We ran GGA-PBE on cubic Hg₄Te₃Se (P-43m, No. 215) and found that its G_VRH is 12.30 GPa, its Young's modulus E in the Hill approximation is 33.14 GPa, its highest zone-center phonon frequency of the computed cell is 135.9 cm⁻¹, its ΔE_mix vs. F-43m HgTe and F-43m HgSe is 8.117 meV per atom, its polycrystalline Poisson's ratio ν (Hill average) is 0.347 and its polycrystalline longitudinal sound velocity is 2.662 km/s.